Task: estimate the HISS+SOC result for ZrOTe (P4/nmm).
Answer: calculated band gap 1.36 eV